An N atom (in a molecule with no bond to the surface; bonded to H and 2 Si) of intact adsorbed SiMe3(NHSiMe3) on amorphous Si3N4 with 4.3 NH2 and 4.3 NH per nm² (coverage 0.86 per nm²) was studied in r2SCAN+rVV10 (remark: one small patch, and a learned potential made the glass; the surface is metastable, as it has a lower form), where its r(N-H) equals 1.02 angstrom, its minimum bond distance r_min(N–Si) equals 1.73 angstrom, its length of the longest nitrogen–silicon bond equals 1.74 angstrom and its height above the topmost non-hydrogen atom of the adsorbate-free surface equals 1.0 angstrom.